r2SCAN gives CaNi₄In₆ (P6̄m2, #187) a formation energy of -0.23 eV/atom.